First-principles data

With DFT-PBEsol, we obtain for a neutral tantalum-on-chromium antisite defect (Ta_{Cr}) in rhombohedral Ta-Cr-Fe compound Ta2CrFe3 (R-3m, no. 166) (calculated in a cell of 24 atoms) a near-Fermi-level density of states (DOS, window half-width ≈ 0.4 eV) of 1.247 states/eV per atom, a spin polarization near E_F of -9.22 %, a net spin magnetization integrated over the cell of 4.709 μ_B and a maximum local spin moment of 0.500 μ_B.

With HSE12s, we obtain for SrPd4Si2 (P42/mnm) a near-Fermi-level density of states (DOS, window half-width ≈ 0.4 eV) of 0.389 states/eV per atom.